Simulation summary

gaseous RuCp(dmpd) (name: (cyclopentadienyl)(2,4-dimethylpentadienyl)ruthenium) was studied in G0W0@ωB97X-D3(BJ)//ωB97X-D3(BJ) (remark: not checked against measurements), where its electron binding energy of occupied level 25, numbered downward from the highest with degenerate levels taken together equals 22.5 eV, its electron binding energy of occupied level 26, numbered downward from the highest with degenerate levels taken together equals 24.5 eV, its electron binding energy of occupied level 27, numbered downward from the highest with degenerate levels taken together equals 25.8 eV and its electron binding energy of occupied level 28, numbered downward from the highest with degenerate levels taken together equals 26.8 eV.
Within rev-vdW-DF2, SiCl₂I₂ adsorbed on the NiSi (010) facet terminated by nickel and silicon (b axis shortest, c axis longest) (remark: this method missed its lab check on binding energies) is found to have a harmonic-oscillator adsorption free energy at 10 Pa, 200 °C of 0.43 eV, a harmonic-oscillator adsorption free energy at 10 Pa, 300 °C of 0.69 eV and a harmonic-oscillator adsorption free energy at 10 Pa, 400 °C of 0.94 eV.